Formula; Symmetry; System; expt.; Functional; Remark; ΔHf [eV atom⁻¹]
WCo₂Ni₂Si₇; R3m; -; -; LDA; doubtful: it includes the strain energy of another functional's geometry; -0.4
antiperovskite Ca3PbO; Pm-3m; -; -; LDA; -; -1.8
BiSbTe₃; Cm; -; -; PBE+D3(BJ); -; -0.2
GaAlSb₂; Cm; -; -; PBE; doubtful: it includes the strain energy of another functional's geometry; -0.2
TiGe₂O₆; C2; -; -; PBEsol; -; -2.1
1T-TiSe₂; P3̄m1; two-dimensional crystal, 1-layer; -; PBE; doubtful: it includes the strain energy of another functional's geometry; -1.1
TiVO₄; Cmmm; -; -; vdW-DF2; doubtful: it includes the strain energy of another functional's geometry; -3.0
Zr₃TiSe₈; Pmm2; -; -; LDA; doubtful: it includes the strain energy of another functional's geometry; -1.1
MgCdZnO₃; P3̄m1; -; -; LDA; doubtful: it includes the strain energy of another functional's geometry; -1.9
Ga3As2Sb; I-4m2; -; -; MACE-MPA-0 (machine-learned potential); -; -0.3
YZnSiN₃; Cc; -; -; r2SCAN+rVV10; doubtful: it includes the strain energy of another functional's geometry; -1.3
BiPO4; Cmcm; -; BiPO4 (monoclinic, P21/c): formation enthalpy -1173 kJ/mol; r2SCAN; -; -2.1